Simulation summary

[RPBE//rev-vdW-DF2] RuCl4 adsorbed on Al-terminated RuAl(100) precovered with 2.8 CH3CH(CH2)CH3 per nm², 1.07 nm² cell (remark: the same calculation in rev-vdW-DF2 missed its lab check on clean surfaces; the layer rearranges into a higher form than its reference, and a lower one may exist): adsorption energy E_ads (negative = bound) = -3.24 eV, shift in adsorption energy vs. the clean surface (positive if weaker) = 2.26 eV
[RPBE-D3//r2SCAN+rVV10] SiMe3(NMe2) adsorbed on bare anatase TiO2(001), molecularly adsorbed at 0.78 per nm² (remark: not checked against measurements; the clean slab may have lower forms; the real surface's reconstruction is left out): adsorption energy (negative if bound) = -1.84 eV